Calculated properties

We ran HSE06 on Ga7NAs6 (space group R3) and found that its calculated smallest direct gap is 1.126 eV.

When Cs3RbCu2P2 (space group Pm) is calculated with LDA, the calculated smallest direct gap is 0.865 eV.

When Li2AuH5 (space group I4mm) is calculated with HSE06, the calculated smallest direct gap is 3.083 eV.

When YSc5WO12 (space group P1) ((001) in-plane biaxial strain of +2%, no out-of-plane cell relaxation) is calculated with LDA, the calculated smallest direct gap is 3.234 eV.